Computed values

Mo8Ni in I4/mmm, no. 139 | GGA-PBEsol | volume per atom 14.9 Å^3/atom
HfGaCr3Se8 in R3m, no. 160, 120° spin structure | GGA-PBEsol | mean nearest-neighbour (NN) spacing 2.463 angstrom
CdPb4S2Te3 in Cm, no. 8, at a pressure of 2 GPa | r²SCAN | electron effective mass m* 0.24 mₑ
Ga3Co12Ir in P4/mmm, no. 123 | GGA-PBEsol | mean nearest-neighbour (NN) spacing 2.498 angstrom | length of lattice vector a 3.542 angstrom | average nearest-neighbor distance at the 12-coordinate Co site 2.506 angstrom